When Sr7Ge5N4 (P21/m) is calculated with r2SCAN+rVV10, the plasma frequency anisotropy ωp,max/ωp,mid is 8.2.